Simulation summary

Compound	Symmetry	System	Functional	Remark	Isotropic ⁶⁹Ga hyperfine coupling a [MHz]	Axial ⁶⁹Ga hyperfine coupling b (A∥ = a + 2b) [MHz]
wurtzite GaN	P63mc	As on N's site next to a vacancy of N, charge 0, spin 1/2, about Cs symmetry, nucleus: Ga with 3 N at 1.95 to 1.97 Å and 1 Ga at 2.61 Å, 3.21 Å from the atom with the most spin	PBEsol on HSE06 geometries	the isotropic part lacks core polarization	434	23.0